First-principles data

compound & space group & case & functional & remark & result \\
\hline
bare RuAl(110) & - & surface Al atom (bonded to 6 Ru and 3 Al, and to O of the adsorbate; level with the adsorbate-free surface's top heavy atom) beside reacted HCOOH (split into CHO2 (on Al and Ru) and H (on Ru)), coverage 1.00 per nm² & RPBE ΔSCF on r2SCAN+rVV10 geometries & its lab check passed, but had no case like this; other products may be lower & ΔE$_{B}$(Al 2p3/2) relative to the substrate line 0.69 eV \\
Ge(100)-(2×1), with one H on each dimer atom & - & etch step (*Ge)2(*GeH)GeH + CF3(g) → (*Ge)2(*GeH)Ge• + CHF3(g) (CF3• taking H), 1.28 nm² cell & HSE06-D3(BJ)//r2SCAN+rVV10 & its k-points omit Γ, so the gap may be too wide & calculated band gap of the thin slab before the reaction step, including surface states 1.74 eV; vacuum-aligned HOMO level of the starting slab -5.11 eV; slab conduction band minimum (CBM) including surface states, relative to vacuum, before reaction -3.36 eV; calculated E$_{g}$ (thin slab with surface states, after the step, any gaseous product desorbed) 1.10 eV; highest occupied orbital energy ε$_{HOMO}$ of the slab relative to E$_{vac}$ (post-step, any volatile product removed) -5.12 eV; slab LUMO energy vs. vacuum after reaction, with any gas-phase product removed -4.02 eV \\
cubic copper (Cu) & Fm$\bar{3}$m & W dissolved & RPBE on r2SCAN geometries & the same calculation in r2SCAN missed its lab check on differences between solutes & equilibrium activation enthalpy of vacancy-assisted diffusion, with its most stable site as the zero of energy 2.05 eV \\
reaction Rh(acac)(cod)* → Rh(acac)* + cod* on Rh(211) & - & acac: acetylacetonate, cod: 1,5-cyclooctadiene & harmonic transition-state theory on rev-vdW-DF2 & this method missed its lab check on barriers; only an estimate, as no saddle converged & log10 of the rate constant of the forward reaction in s⁻¹ at 200 °C 1.4; log10 of the rate constant of the forward reaction in s⁻¹ at 300 °C 3.7; log10 of the rate constant of the forward reaction in s⁻¹ at 400 °C 5.4; log10 of the reverse rate constant in s⁻¹ at 300 °C, per site at unit coverages -7.6; log10 of the reactive sticking probability at 300 °C 0.0 \\
the gas-phase reaction GaMe2(OiPr) → GaMe2 + OiPr & - & - & a collision-limit estimate on PBE0-D3(BJ) & not checked against measurements & log10 of the upper-bound first-order rate constant (s⁻¹) in the high-pressure limit at 200 °C -23.3; log10 of the upper-bound first-order rate constant (s⁻¹) in the high-pressure limit at 300 °C -15.8; log10 of the upper-bound first-order rate constant (s⁻¹) in the high-pressure limit at 400 °C -10.6 \\
In$_{2}$O$_{3}$ (space group Ia-3) with 6.25% of the In atoms replaced by Mo (1.9×10²¹ cm⁻³) & - & ordered array of neutral impurities, 6 nearest-neighbor O, pure host's r2SCAN lattice, local symmetry -3, spin-orbit coupling neglected & TASK on r2SCAN geometries & not checked against measurements; another form is close in energy, and other methods may prefer it; the conduction band edge is ill-defined & doping-induced shift of the lowest sublevel of the split conduction band edge (majority spin) -0.223 eV; fraction of the majority-spin conduction-band-edge spectral weight in the lowest of its split levels 22 %; doping-induced shift of the second-lowest sublevel of the split conduction band edge (majority spin) 0.209 eV; spectral weight of the second-lowest level into which the conduction band edge splits (majority spin) 76 % \\
free-standing (110) slab of polar orthorhombic (Pca21) HfO$_{2}$ with 8 cation layers & - & polar axis ∥ c, uncapped, with in-plane lattice relaxation, areas quoted as cut & r2SCAN+rVV10 & not checked against measurements & surface energy σ (mean of both faces) 2.06 J m⁻²; excess energy over the monoclinic bulk crystal (space group P21/c) 629.7 meV per cation; parent bulk phase energy with the monoclinic (P21/c) bulk set to zero 44.8 meV per cation; vacuum-level difference ΔE$_{vac}$ between the two sides (absolute value) 0.00 eV \\
InCl$_{3}$/Si(100)-(2×1) with OH and H on opposite ends of each dimer and every OH on the same side of the row & - & molecularly adsorbed at 0.85 per nm² & r2SCAN+rVV10 & - & net atoms-in-molecules (Bader) charge on the adsorbate -0.08 e; change in vacuum level on adsorption 0.77 eV \\